Calculated properties

compound, symmetry, system, theory, remark, result
rhombohedral Ga1 In1 O4 Zn1, "R3m, rhombohedral", "V_O, modeled as an ordered structure, defect of charge +2 at the oxygen site surrounded by 3 Ga and 1 Zn atoms", r2SCAN meta-GGA, a lower structure may have been missed; this charge state may not be the stable one, gallium–vacancy separation for the 3 closest gallium atoms 2.21 Å; oxygen–vacancy separation for the 3 closest oxygen atoms 2.56 Å; shortest vacancy–Zn distance 2.56 Å; vacancy–O distance (4th–6th nearest O atoms) 2.60 Å
α-quartz SiO2, P3221, "F on O's site, net spin 1 μB at charge 0 and 0 μB at charge -1, in a metastable form at charge 0", HSE06 + one-dimensional multiphonon theory, "one charge is never the lowest (negative U); it has rearranged away from the named sites; one vibration describes it poorly; other routes probably dominate; such values missed their lab check badly, and real capture can be far faster", "σ_p(T = 300 K) for direct multiphonon capture of a hole at a defect of charge -1 4.5e-19 cm²; σ_p(T = 150 K) for direct multiphonon capture of a hole at a defect of charge -1 2.9e-19 cm²; σ_p(T = 450 K) for direct multiphonon capture of a hole at a defect of charge -1 1.1e-18 cm²; hole trapping coefficient at 300 K via direct multiphonon emission, trap charge state -1 prior to capture 2.6e-12 cm³/s; thermal activation energy of σ_p near 300 K, hole capture by the defect in charge state -1 0.04 eV"
orthorhombic Be1 Pd3, "Cmcm, orthorhombic", "after r2SCAN structural relaxation, unit cell with a < c < b", r2SCAN meta-GGA, -, G/A (ballistic) across (111) 0.686 ×10¹⁵ S/m²
clean Ru(0001), -, "reaction CoCp(CO)2 → Co(C5H5)(CO)* + CO* (CoCp(CO)2 = dicarbonyl(cyclopentadienyl)cobalt), cell footprint 1.01 nm², gas pressure set to 10 Pa", transition-state theory on r2SCAN+rVV10, this method missed its lab check on sticking probabilities; an upper limit; no saddle was found, decadic logarithm of the reaction probability per incident molecule at 250 °C 0.0
amorphous In-Ga-Zn oxide (In:Ga:Zn = 1:3:6), -, "O atom (bonded to 1 Ga and 3 Zn at 1.86 to 2.27 Å), defect-free, quenched sample 2", LAK on r2SCAN geometries, such values missed their lab check; a learned potential made the glass, oxygen-17 quadrupolar coupling C_Q 2.27 MHz
the gas-phase abstraction Ru(PhEt)(chd) + OH → Ru(cyclo[C(CH2CH2)CHCHCHCHCH])(chd) + H2O, -, "PhEt: ethylbenzene, chd: 1,3-cyclohexadiene", PW6B95-D3(BJ)//ωB97X-D3(BJ), the same calculation in ωB97M-V missed its lab check on transition metals' reaction enthalpies, Δ_rH(298 K) -67.8 kJ mol⁻¹
oxygen vacancy (V_O) in amorphous indium gallium oxide with In:Ga = 3:1, -, site-averaged, HSE06 (relaxed in HSE06), "a learned potential made the glass; not checked against measurements; the RPA puts such levels lower in energy; leaves out sites that trap nothing, so probably too deep for the whole film; some of its traps are shallow in r2SCAN, and may ionise in a larger cell", "transition level ε(0/2+) measured down from the CBM -0.38 eV; energy of the conduction band minimum relative to the (+2/0) transition level, after any downhill hop at each charge -0.60 eV; +2/0 transition level below the conduction band, with both charges kept at one site -0.17 eV"
reaction YS(g) → Y(g) + S(g), -, -, r2SCAN-D4//ωB97X-D3(BJ), not checked against measurements; an atom's spin-orbit lowering may be too small, bond dissociation energy D_0 5.57 eV
180° domain wall of (010) orientation in HfO2 in its polar orthorhombic Pca2_1 structure, -, with the tetragonal pattern kept and the polar layers shifted by half a cell, r2SCAN+rVV10, not checked against measurements, "DW energy 404 mJ/m²; DW motion barrier for a uniform one-step displacement of the whole wall, O confined to its cation tetrahedron 82.0 mJ/m²; polarisation jump ΔP across the wall, oxygen not leaving its cation tetrahedron 108.0 μC cm⁻²; excess length normal to the domain wall 8 pm"
the reaction BH* → B* + H* on Rh(111), -, -, rev-vdW-DF2, this method missed its lab check, forward activation barrier from the adsorbed reactant 0.49 eV
reaction Mo(C6H6)2* → Mo(cyclo[CCHCHCHCHCH])(C6H6)* + H* on Mo(110) precovered with 11.4 H per nm², -, slab cell with a surface area of 1.75 nm², RPBE//rev-vdW-DF2, "the barrier may be too high, as the path starts above the reactants' lowest state", "ΔE_a,app (covered − clean), with gas-phase reference states 0.26 eV"
one Ag atom on free-standing monolayer 1H-MoSe2 with two neighbouring empty Se columns, -, where it lands, r2SCAN+rVV10, this method missed its lab check, d_⊥ from the sheet mid-plane 2.23 Å
V_N near the Al2O3/Al0.25Ga0.75N(0001) interface, -, "6.1 Å into the Al0.25Ga0.75N from interface 2, the N face, (000-1), of Al0.25Ga0.75N against Al2O3, total charge +2, reaction: H in the N vacancy → the vacancy + H on a nearby anion", HSE06 + transition-state theory with a kT/h prefactor, one path at one site in one model; the products have a lower arrangement; not checked against measurements, decadic logarithm of the ZPVE-corrected rate constant of the reverse reaction in s⁻¹ at 125 °C 4.3; decadic logarithm of the ZPVE-corrected rate constant of the reverse reaction in s⁻¹ at 400 °C 8.1
gas-phase bond fission of B2Br4 yielding BBr2BBr + Br, -, parent molecule: diboron tetrabromide, PBE0-D3(BJ)//ωB97X-D3(BJ), not checked against measurements, bond dissociation energy D_0 3.85 eV
Ge, -, "interstitial zinc atom (Zn(i)), most stable configuration of each charge state", HSE06 hybrid DFT, a charge isn't stable at this strain, "change in defect formation energy at -2% biaxial strain in the (001) plane for charge state +2, with the Fermi level at the VBM 396 meV; change in defect formation energy at +2% biaxial strain in the (001) plane for charge state +2, with the Fermi level at the VBM 157 meV; ΔE_f (q = +2, E_F = E_VBM) at -1% strain under uniaxial stress along [110] 183 meV"
tetragonal Al2 Cu1, "I4/mcm, tetragonal", "germanium incorporated on the aluminum sublattice (Ge(Al)), chemical potentials bounded by the elemental phases or spontaneous vacancy formation, competing compounds not considered", RPBE on r2SCAN geometries, not checked against measurements, "defect formation energy of dissolved Ge, Cu-rich chemical potentials, bulk Ge reference 0.15 eV; defect formation energy of dissolved Ge, Al-rich chemical potentials, bulk Ge reference 0.38 eV"